First-principles data

formula & space group & case & theory & enthalpy of formation [eV atom⁻¹] \\
\hline
ZnPdScF7 & P-1 & - & r2SCAN meta-GGA & -2.9 \\
tantalum oxide Ta$_{2}$O$_{3}$ & P4/m, tetragonal & - & r2SCAN+rVV10 & -2.6 \\
LaTaN$_{2}$S & P4mm, tetragonal & - & r2SCAN+D4 & -1.7 \\
zinc hafnium oxide ZnHfO$_{3}$ & R$\bar{3}$, rhombohedral & - & r2SCAN meta-GGA & -2.8 \\
cadmium manganese sulfide CdMn$_{3}$S$_{4}$ & P$\bar{4}$3m, cubic & - & r2SCAN meta-GGA & -1.0 \\
BeGe$_{2}$P$_{2}$ & I4$_{1}$/amd, tetragonal & - & r2SCAN+rVV10 & -0.2 \\
Al$_{2}$CN & R$\bar{3}$m, rhombohedral & - & r2SCAN meta-GGA & -0.6 \\
strontium copper oxide SrCuO & P4/nmm, tetragonal & - & r2SCAN meta-GGA & -1.7 \\
iron oxybromide & P3m1, trigonal & - & r2SCAN+U+rVV10 & -1.0 \\
K$_{2}$MgMn$_{2}$P$_{2}$F$_{2}$ & I4/mmm, tetragonal & - & r2SCAN meta-GGA & -1.7 \\
CoSi$_{2}$Bi & P$\bar{1}$, triclinic & - & r2SCAN+rVV10 & -0.3 \\
titanium platinum phosphide Ti$_{3}$PtP$_{2}$ & P$\bar{4}$m2, tetragonal & - & r2SCAN+rVV10 & -1.1 \\
TaPd2Se4 & Pnma & - & r2SCAN+rVV10 & -0.6 \\
indium phosphide In$_{3}$P & Cmc2$_{1}$, orthorhombic & spin-unpolarized & r2SCAN+rVV10 & -0.1 \\
magnesium zirconium oxide Mg$_{2}$ZrO$_{4}$ & P4$_{1}$22, tetragonal & - & r2SCAN meta-GGA & -3.2 \\
V$_{3}$BC$_{2}$ & C2, monoclinic & spin-unpolarized & r2SCAN meta-GGA & -0.7 \\